Simulation summary

Within PET-OMat-S (machine-learned potential), Hf4ZrRh (space group P4/mmm) is found to have a heat of formation of -0.28 eV per atom.
Within PBEsol, monoclinic Ca2CrNbO6 (space group P2_1/c) (remark: not the ground state) is found to have a heat of formation of -2.82 eV per atom.
tetragonal Au2PSr (space group I-4m2) was studied in BEEF-vdW, where its heat of formation equals -0.63 eV per atom.
A sheet of RhMn3Te8 (space group R-3m) (1 layer) was studied in LDA (remark: doubtful: it includes the strain energy of another functional's geometry), where its heat of formation equals -0.03 eV per atom.